When CrMgLi$_2$F$_6$ (P1, triclinic) is calculated with r²SCAN+U, the local magnetic moment on Cr is 3.12 μB.